Within r2SCAN, rock-salt HfN (Fm-3m) is found to have a computed band-gap energy of 0.00 eV. In experiments on it, the band gap is 0 eV (a metal, no gap).